First-principles data

In3GaO6 (space group R-3)
functional: r2SCAN+rVV10
density: 7.00 g/cm³
energy above competing phases: 18 meV/atom
cohesive energy: 4.76 eV/atom